Computed values

crystal	system	method	remark	result
amorphous SiO2 with 4.1 F atoms/nm²	C atom (in CH3; bonded to 3 H, and to Si of the surface) of reacted AlMe2Cl (split into CH3AlCl (on O) and CH3 (on Si)), adsorbate coverage of 0.69 per nm²	r²SCAN+rVV10	one small patch, and a learned potential made the glass; the surface is metastable, as it has a lower form; other products may be lower	bond length d(C-H) 1.09 angstrom; adsorbate–surface C–Si bond length 1.82 angstrom; height above the topmost non-hydrogen atom of the adsorbate-free surface 0.3 angstrom
hydroxylated (-111) surface of monoclinic HfO2 with 2.3 terminal and 2.3 bridging OH groups per nm²	C atom (bonded to H, C and S; one of 2 alike) of intact adsorbed thiophene, adsorbate coverage of 0.76 per nm²	r²SCAN+rVV10	-	bond length d(C-H) 1.08 angstrom; C–C bond length 1.36 angstrom; bond length d(C-S) 1.72 angstrom; height above the topmost non-hydrogen atom of the adsorbate-free surface 1.5 angstrom
Mo(110)-(2×1) with 0.5 ML of O in threefold hollow sites	C atom (bonded to H, 2 C and Zr; one of 5 alike) of intact adsorbed ZrCp(NMe2)3, adsorbate coverage of 0.89 per nm²	r²SCAN+rVV10	at best metastable, as a reacted form is lower	bond length d(C-H) 1.08 angstrom; smallest bonded C–C distance 1.40 angstrom; upper end of the C–C bond-length range 1.42 angstrom; bond length d(C-Zr) 2.60 angstrom; height above the topmost non-hydrogen atom of the adsorbate-free surface 4.2 angstrom
adsorbate-free Ru(0001)	C atom (bonded to H, O and C, and to Ru of the surface) of intact adsorbed benzaldehyde, adsorbate coverage of 0.99 per nm²	r²SCAN+rVV10	-	bond length d(C-H) 1.09 angstrom; bond length d(C-O) 1.36 angstrom; C–C bond length 1.45 angstrom; adsorbate–surface C–Ru bond length 2.15 angstrom; height above the topmost non-hydrogen atom of the adsorbate-free surface 2.0 angstrom
Ir(111), with a quarter layer of O in fcc hollows (2×2)	C atom (bonded to 3 H and Pt; 4.3 Å above the adsorbate-free surface's top heavy atom; one of 2 alike) of intact adsorbed Pt(MeCp)Me3, coverage 0.98 per nm²	r²SCAN+rVV10	-	bond length d(C-H) 1.09 angstrom; bond length d(C-Pt) 2.05 angstrom